Within PBE, from the Fermi surface, Th2Pd2Se (I4/mmm) is found to have a direction-averaged plasma frequency of 3.51 eV.